Simulation summary

Lanthanum-site yttrium in hexagonal lanthanum oxide was studied in r2SCAN meta-GGA, where its yttrium Bader net charge at a total defect charge of +2 equals 2.20 e and its yttrium Bader net charge at a total defect charge of 0 equals 2.20 e.
Strontium-site yttrium in cubic strontium titanate (Pm-3m) was studied in r2SCAN meta-GGA, where its yttrium Bader net charge at a total defect charge of +1 equals 2.28 e.
A top Y atom (originally bonded to 8 F) carrying 1 acac (the surface has 1 F fewer) on YF3(010) (1.66 nm² surface cell) was studied in r2SCAN+rVV10, where its Y Bader charge equals 2.41 e, its overall QTAIM (Bader) charge of the ligands equals -0.72 e, its outward shift of the Y atom equals -0.05 Å, its minimum bond length of the Y atom to the surface equals 2.23 Å and its remaining back-bond count of the Y atom to the surface equals 7.
Within r2SCAN meta-GGA, beryllium-site yttrium in wurtzite beryllium oxide (remark: may be far off, from a poor partition) is found to have an yttrium Bader net charge at a total defect charge of +1 of 2.13 e, an yttrium Bader net charge at a total defect charge of 0 of 1.61 e, an yttrium Bader net charge at a total defect charge of -1 of 1.74 e, an yttrium Bader net charge at a total defect charge of -2 of 1.35 e and an yttrium Bader net charge at a total defect charge of -3 of 1.44 e.